Simulation summary

r2SCAN+rVV10 gives epitaxial Zn lattice-matched in-plane to TiN(111), with a full layer of O at the positions of the next N atoms (remark: this method missed its lab check on wetting; an idealized termination) an energy per atom to add ML 1, referenced to strain-free bulk metal (negative if wetting) of 0.38 eV, an energy per atom to add ML 2, referenced to strain-free bulk metal of 0.19 eV, an energy per atom to add ML 3, referenced to strain-free bulk metal of 0.10 eV, a Δγ for the first monolayer, bulk-metal reference of 0.80 J/m^2 and a per-atom atomization energy of the first adsorbed monolayer, to free atoms and the bare substrate of 1.30 eV.
PBEsol gives epitaxial V strained to the in-plane lattice of Au(100) (remark: the same calculation in r2SCAN+rVV10 missed its lab check on wetting) an energy per atom to add ML 1, referenced to strain-free bulk metal (negative if wetting) of 1.22 eV, a Δγ for the first monolayer, bulk-metal reference of 2.34 J/m^2 and an energy per film atom to move the first monolayer from on top of the substrate to just below its top layer of -1.26 eV.
r2SCAN+rVV10 gives pseudomorphic Os on Al(100) (remark: this method missed its lab check on wetting) an energy per atom to add ML 1, referenced to strain-free bulk metal (negative if wetting) of 1.38 eV, an energy per atom to add ML 2, referenced to strain-free bulk metal of -0.11 eV, an energy per atom to add ML 3, referenced to strain-free bulk metal of 0.56 eV, a Δγ for the first monolayer, bulk-metal reference of 2.77 J/m^2, a per-atom atomization energy of the first adsorbed monolayer, to free atoms and the bare substrate of 7.18 eV and an energy per film atom to move the first monolayer from on top of the substrate to just below its top layer of -1.88 eV.
r2SCAN+rVV10 gives pseudomorphic Pd on Nb(100) (remark: this method missed its lab check on wetting; this method wrongly makes the bulk metal magnetic) an energy per atom to add ML 1, referenced to strain-free bulk metal (negative if wetting) of -1.16 eV, an energy per atom to add ML 2, referenced to strain-free bulk metal of -0.21 eV, an energy per atom to add ML 3, referenced to strain-free bulk metal of 0.18 eV and a Δγ for the first monolayer, bulk-metal reference of -1.72 J/m^2.
rev-vdW-DF2 gives a pseudomorphically strained Cu thin film on an adsorbate-free Ta-terminated θ-TaN(0001) substrate (remark: the same calculation in r2SCAN+rVV10 missed its lab check on wetting) an energy per atom to add ML 1, referenced to strain-free bulk metal (negative if wetting) of -0.38 eV, an energy per atom to add ML 2, referenced to strain-free bulk metal of 0.07 eV, an energy per atom to add ML 3, referenced to strain-free bulk metal of 0.27 eV, a Δγ for the first monolayer, bulk-metal reference of -0.82 J/m^2 and a per-atom atomization energy of the first adsorbed monolayer, to free atoms and the bare substrate of 3.98 eV.
PBEsol gives epitaxial Ti strained to the in-plane lattice of Ag(100) (remark: the same calculation in r2SCAN+rVV10 missed its lab check on wetting) an energy per atom to add ML 1, referenced to strain-free bulk metal (negative if wetting) of 0.81 eV, an energy per atom to add ML 2, referenced to strain-free bulk metal of -0.64 eV, an energy per atom to add ML 3, referenced to strain-free bulk metal of 0.16 eV, a Δγ for the first monolayer, bulk-metal reference of 1.57 J/m^2, a per-atom atomization energy of the first adsorbed monolayer, to free atoms and the bare substrate of 5.02 eV and an energy per film atom to move the first monolayer from on top of the substrate to just below its top layer of -0.71 eV.
PBEsol predicts that epitaxial Ag strained to the in-plane lattice of Ir(111) (remark: the same calculation in r2SCAN+rVV10 missed its lab check on wetting) has an energy per atom to add ML 1, referenced to strain-free bulk metal (negative if wetting) of -0.24 eV, an energy per atom to add ML 2, referenced to strain-free bulk metal of 0.02 eV, an energy per atom to add ML 3, referenced to strain-free bulk metal of 0.07 eV, a Δγ for the first monolayer, bulk-metal reference of -0.59 J/m^2, a per-atom atomization energy of the first adsorbed monolayer, to free atoms and the bare substrate of 3.32 eV and an energy per film atom to move the first monolayer from on top of the substrate to just below its top layer of 0.94 eV.
PBEsol predicts that epitaxial Ru strained to the in-plane lattice of Ag(110) (remark: the same calculation in r2SCAN+rVV10 missed its lab check on wetting) has an energy per atom to add ML 1, referenced to strain-free bulk metal (negative if wetting) of 2.72 eV, an energy per atom to add ML 2, referenced to strain-free bulk metal of -0.05 eV, a Δγ for the first monolayer, bulk-metal reference of 3.75 J/m^2, a per-atom atomization energy of the first adsorbed monolayer, to free atoms and the bare substrate of 5.05 eV and an energy per film atom to move the first monolayer from on top of the substrate to just below its top layer of -0.66 eV.
RPBE predicts that pseudomorphic Au on Fe(100) (remark: the same calculation in r2SCAN+rVV10 missed its lab check on wetting) has an energy per atom to add ML 1, referenced to strain-free bulk metal (negative if wetting) of -0.66 eV, an energy per atom to add ML 2, referenced to strain-free bulk metal of 0.00 eV, an energy per atom to add ML 3, referenced to strain-free bulk metal of 0.04 eV, a Δγ for the first monolayer, bulk-metal reference of -1.30 J/m^2, a per-atom atomization energy of the first adsorbed monolayer, to free atoms and the bare substrate of 3.12 eV and an energy per film atom to move the first monolayer from on top of the substrate to just below its top layer of 1.11 eV.
r2SCAN+rVV10 predicts that pseudomorphic Fe on monolayer h-BN (remark: this method missed its lab check on wetting) has an energy per atom to add ML 1, referenced to strain-free bulk metal (negative if wetting) of 1.66 eV, an energy per atom to add ML 2, referenced to strain-free bulk metal of 0.02 eV, an energy per atom to add ML 3, referenced to strain-free bulk metal of 0.09 eV, a Δγ for the first monolayer, bulk-metal reference of 4.92 J/m^2 and a per-atom atomization energy of the first adsorbed monolayer, to free atoms and the bare substrate of 3.22 eV.
r2SCAN+rVV10 gives epitaxial Ag strained to the in-plane lattice of Al(110) (remark: this method missed its lab check on wetting) an energy per atom to add ML 1, referenced to strain-free bulk metal (negative if wetting) of -0.06 eV, an energy per atom to add ML 2, referenced to strain-free bulk metal of 0.14 eV, an energy per atom to add ML 3, referenced to strain-free bulk metal of 0.01 eV, a Δγ for the first monolayer, bulk-metal reference of -0.08 J/m^2, a per-atom atomization energy of the first adsorbed monolayer, to free atoms and the bare substrate of 3.23 eV and an energy per film atom to move the first monolayer from on top of the substrate to just below its top layer of 0.12 eV.
rev-vdW-DF2 gives pseudomorphic Ti/c-TaN(100) with a clean substrate surface (remark: the same calculation in r2SCAN+rVV10 missed its lab check on wetting; depends on the slab's thickness, as the crystal is unstable; a soft, vacancy-free slab, unlike the real crystal; the slab's layers can slide, which moves energies by 0.2 eV) an energy per atom to add ML 1, referenced to strain-free bulk metal (negative if wetting) of -0.29 eV, an energy per atom to add ML 2, referenced to strain-free bulk metal of -0.18 eV, a Δγ for the first monolayer, bulk-metal reference of -0.49 J/m^2 and a per-atom atomization energy of the first adsorbed monolayer, to free atoms and the bare substrate of 5.68 eV.
RPBE predicts that epitaxial Zn strained to the in-plane lattice of Ag(110) (remark: the same calculation in r2SCAN+rVV10 missed its lab check on wetting) has an energy per atom to add ML 1, referenced to strain-free bulk metal (negative if wetting) of -0.09 eV, a Δγ for the first monolayer, bulk-metal reference of -0.12 J/m^2, a per-atom atomization energy of the first adsorbed monolayer, to free atoms and the bare substrate of 0.83 eV and an energy per film atom to move the first monolayer from on top of the substrate to just below its top layer of 0.05 eV.
r2SCAN+rVV10 gives epitaxial Ir strained to the in-plane lattice of Rh(110) (remark: this method missed its lab check on wetting; the slab's magnetism may be an artefact) an energy per atom to add ML 1, referenced to strain-free bulk metal (negative if wetting) of 0.35 eV, an energy per atom to add ML 2, referenced to strain-free bulk metal of -0.08 eV, an energy per atom to add ML 3, referenced to strain-free bulk metal of 0.09 eV, a Δγ for the first monolayer, bulk-metal reference of 0.55 J/m^2, a per-atom atomization energy of the first adsorbed monolayer, to free atoms and the bare substrate of 7.23 eV and an energy per film atom to move the first monolayer from on top of the substrate to just below its top layer of -0.41 eV.
rev-vdW-DF2 predicts that epitaxial Pd strained to the in-plane lattice of Al(110) (remark: the same calculation in r2SCAN+rVV10 missed its lab check on wetting; includes a change of the substrate itself) has an energy per atom to add ML 1, referenced to strain-free bulk metal (negative if wetting) of -1.30 eV, an energy per atom to add ML 2, referenced to strain-free bulk metal of 0.08 eV, a Δγ for the first monolayer, bulk-metal reference of -1.80 J/m^2, a per-atom atomization energy of the first adsorbed monolayer, to free atoms and the bare substrate of 5.33 eV and an energy per film atom to move the first monolayer from on top of the substrate to just below its top layer of -0.05 eV.
RPBE gives epitaxial Co strained to the in-plane lattice of Al(100) (remark: the same calculation in r2SCAN+rVV10 missed its lab check on wetting) an energy per atom to add ML 1, referenced to strain-free bulk metal (negative if wetting) of 0.42 eV, an energy per atom to add ML 2, referenced to strain-free bulk metal of -0.02 eV, an energy per atom to add ML 3, referenced to strain-free bulk metal of 0.03 eV, a Δγ for the first monolayer, bulk-metal reference of 0.81 J/m^2, a per-atom atomization energy of the first adsorbed monolayer, to free atoms and the bare substrate of 3.93 eV and an energy per film atom to move the first monolayer from on top of the substrate to just below its top layer of -1.36 eV.
PBEsol predicts that epitaxial Al strained to the in-plane lattice of Au(100) (remark: the same calculation in r2SCAN+rVV10 missed its lab check on wetting) has an energy per atom to add ML 1, referenced to strain-free bulk metal (negative if wetting) of -0.28 eV, an energy per atom to add ML 2, referenced to strain-free bulk metal of -0.16 eV, an energy per atom to add ML 3, referenced to strain-free bulk metal of 0.05 eV, a Δγ for the first monolayer, bulk-metal reference of -0.55 J/m^2, a per-atom atomization energy of the first adsorbed monolayer, to free atoms and the bare substrate of 4.09 eV and an energy per film atom to move the first monolayer from on top of the substrate to just below its top layer of -0.78 eV.
r2SCAN+rVV10 predicts that epitaxial Rh strained to the in-plane lattice of Zn(0001) (remark: this method missed its lab check on wetting) has an energy per atom to add ML 1, referenced to strain-free bulk metal (negative if wetting) of 0.48 eV, an energy per atom to add ML 2, referenced to strain-free bulk metal of 0.25 eV, an energy per atom to add ML 3, referenced to strain-free bulk metal of 0.02 eV, a Δγ for the first monolayer, bulk-metal reference of 1.32 J/m^2, a per-atom atomization energy of the first adsorbed monolayer, to free atoms and the bare substrate of 5.31 eV and an energy per film atom to move the first monolayer from on top of the substrate to just below its top layer of -0.75 eV.
RPBE predicts that epitaxial Co strained to the in-plane lattice of Au(100) (remark: the same calculation in r2SCAN+rVV10 missed its lab check on wetting) has an energy per atom to add ML 1, referenced to strain-free bulk metal (negative if wetting) of 1.23 eV, an energy per atom to add ML 2, referenced to strain-free bulk metal of -0.15 eV, an energy per atom to add ML 3, referenced to strain-free bulk metal of 0.22 eV, a Δγ for the first monolayer, bulk-metal reference of 2.23 J/m^2, a per-atom atomization energy of the first adsorbed monolayer, to free atoms and the bare substrate of 3.13 eV and an energy per film atom to move the first monolayer from on top of the substrate to just below its top layer of -0.78 eV.
RPBE predicts that epitaxial Fe strained to the in-plane lattice of Co(0001) (remark: the same calculation in r2SCAN+rVV10 missed its lab check on wetting) has an energy per atom to add ML 1, referenced to strain-free bulk metal (negative if wetting) of 0.20 eV, an energy per atom to add ML 2, referenced to strain-free bulk metal of 0.07 eV, an energy per atom to add ML 3, referenced to strain-free bulk metal of 0.12 eV, a Δγ for the first monolayer, bulk-metal reference of 0.57 J/m^2, a per-atom atomization energy of the first adsorbed monolayer, to free atoms and the bare substrate of 4.07 eV and an energy per film atom to move the first monolayer from on top of the substrate to just below its top layer of -0.07 eV.
RPBE predicts that epitaxial Rh strained to the in-plane lattice of Os(0001) (remark: the same calculation in r2SCAN+rVV10 missed its lab check on wetting) has an energy per atom to add ML 1, referenced to strain-free bulk metal (negative if wetting) of -0.41 eV, an energy per atom to add ML 2, referenced to strain-free bulk metal of 0.03 eV, an energy per atom to add ML 3, referenced to strain-free bulk metal of 0.06 eV, a Δγ for the first monolayer, bulk-metal reference of -1.00 J/m^2, a per-atom atomization energy of the first adsorbed monolayer, to free atoms and the bare substrate of 5.40 eV and an energy per film atom to move the first monolayer from on top of the substrate to just below its top layer of 0.61 eV.
r2SCAN+rVV10 predicts that pseudomorphic Ru on Rh(110) (remark: this method missed its lab check on wetting; the slab's magnetism may be an artefact) has an energy per atom to add ML 1, referenced to strain-free bulk metal (negative if wetting) of 0.43 eV, an energy per atom to add ML 2, referenced to strain-free bulk metal of 0.06 eV, an energy per atom to add ML 3, referenced to strain-free bulk metal of 0.10 eV, a Δγ for the first monolayer, bulk-metal reference of 0.67 J/m^2, a per-atom atomization energy of the first adsorbed monolayer, to free atoms and the bare substrate of 6.24 eV and an energy per film atom to move the first monolayer from on top of the substrate to just below its top layer of -0.32 eV.
r2SCAN+rVV10 gives pseudomorphic Cu/TaC(100) with a clean substrate surface (remark: this method missed its lab check on wetting) an energy per atom to add ML 1, referenced to strain-free bulk metal (negative if wetting) of 0.78 eV, an energy per atom to add ML 2, referenced to strain-free bulk metal of -0.21 eV, an energy per atom to add ML 3, referenced to strain-free bulk metal of 0.17 eV, a Δγ for the first monolayer, bulk-metal reference of 1.26 J/m^2 and a per-atom atomization energy of the first adsorbed monolayer, to free atoms and the bare substrate of 3.36 eV.
r2SCAN+rVV10 gives epitaxial Ta strained to the in-plane lattice of Al(100) (remark: this method missed its lab check on wetting) an energy per atom to add ML 1, referenced to strain-free bulk metal (negative if wetting) of 0.78 eV, an energy per atom to add ML 2, referenced to strain-free bulk metal of 0.04 eV, an energy per atom to add ML 3, referenced to strain-free bulk metal of 0.12 eV, a Δγ for the first monolayer, bulk-metal reference of 1.56 J/m^2, a per-atom atomization energy of the first adsorbed monolayer, to free atoms and the bare substrate of 7.53 eV and an energy per film atom to move the first monolayer from on top of the substrate to just below its top layer of -1.03 eV.